Computed values

Crystal; Space group; System; Theory; Remark; Work function [eV]; experiment
In2Te3; R-3m, no. 166; 2D sheet, 2-layer stack; PBE+D3(BJ); -; 5.18; -
(11-20)-oriented NiPtCoFe3 surface; P3m1, no. 156; t_film = 7.9 Å; revPBE; -; 4.49; -
alpha-Zr; P63/mmc; (10-10) surface, 13.8 Å film; GGA-PBE; -; 3.81; Zr (P63/mmc): work function 4.05 eV (thermionic)
PtCu6; C2/m; (100) surface, 4.3 Å film; GGA-PBEsol; -; 4.77; -
(100)-oriented MoTi5N6 surface; C2/m, no. 12; t_film = 13.4 Å; r²SCAN; -; 3.24; -
(110)-oriented Al5Ni2IrRu2 surface; P4mm, no. 99; t_film = 4.2 Å; GGA-PBE; -; 4.95; -
(010)-oriented In4AuPdSb4 surface; C222, no. 21; t_film = 17.7 Å; GGA-PBEsol; -; 4.20; -
Hf4TiC5; C2/m; (100) surface, 13.9 Å film; GGA-PBE; -; 3.75; -
TaC; -; (001) slab, approx. thickness 13 Å, Mo instead of the outermost Ta; GGA-PBEsol; -; 4.32; -
(100)-oriented AgAu2Zr5Hf surface; Fmm2, no. 42; t_film = 9.2 Å; GGA-PBEsol; -; 3.85; -
Fe2AsCl; -; 2D sheet; WC; doubtful; 5.35; -
NbIrSi; Pnma; (001) surface, 14.5 Å film; r²SCAN; -; 4.27; -
Pd2Si; P-62m; (10-10) surface, 22.4 Å film; r²SCAN; -; 4.73; Pd2Si (P-62m): work function 5.1 eV
NiSi; -; (001) slab, approx. thickness 11 Å, Ge instead of the outermost Si; GGA-PBEsol; -; 4.56; -
(0001)-oriented corundum V2O3 surface; R-3c, no. 167; t_film = 7.1 Å; RPBE; -; 3.08; V2O3 (R-3c): work function 4.9 eV (photoemission spectroscopy)
(110)-oriented PtCo2Fe3 surface; P4/mmm, no. 123; t_film = 5.9 Å; LDA; -; 4.92; -
(010)-oriented NiPtGe2 surface; P2_1/m, no. 11; t_film = 5.4 Å; GGA-PBEsol; -; 4.74; -
(110)-oriented Pb2Na3 surface; C2/m, no. 12; t_film = 10.1 Å; GGA-PBE; -; 2.41; -
(010)-oriented WNb surface; Cmme, no. 67; t_film = 4.5 Å; GGA-PBE; -; 4.68; -
(10-10)-oriented MoP surface; P6_3/mmc, no. 194; t_film = 5.5 Å; GGA-PBEsol; -; 4.82; -
(010)-oriented ordered Hf0.5Ti1.5N surface; Amm2, no. 38; t_film = 3.5 Å; GGA-PBE; -; 3.54; -
AlB2-type MgB2; P6/mmm; (11-20) surface, 7.7 Å film; GGA-PBEsol; -; 4.47; -
(100)-oriented RhLaGe3 surface; I4mm, no. 107; t_film = 6.7 Å; optB88-vdW; -; 3.90; -
(001)-oriented TiB surface; Pnma, no. 62; t_film = 9.0 Å; LDA; -; 3.91; -
TiTaSi2; -; (100) slab, approximately 10 Å thick, indexed in the ordered unit cell, with Nb on the outermost Ti sites; r²SCAN; -; 4.06; -
Hf4CN; Cmmm; (010) surface, 15.2 Å film; r2SCAN+rVV10; -; 3.58; -
(100)-oriented Si3CGe2 surface; I-4m2, no. 119; t_film = 5.4 Å; GGA-PBEsol; -; 4.98; -
WTaS4; -; point defect Cl_S (next to 1 Ta and 2 W) in a sheet, with 12.5% chlorine; GGA-PBE; doubtful; 5.64; -
(100)-oriented ordered W0.5Mo0.5Si2 surface; C2/m, no. 12; t_film = 7.8 Å; GGA-PBE; -; 4.50; -
(110)-oriented NiCu surface; P4/mmm, no. 123; t_film = 3.5 Å; GGA-PBE; -; 4.89; -
(11-20)-oriented IrRu surface; R-3m, no. 166; t_film = 6.7 Å; GGA-PBEsol; -; 4.57; -
Bi2Se3; -; Sb substituting for Se (3-fold site) in a sheet, 16.7% Sb; GGA-PBEsol; doubtful; 5.17; -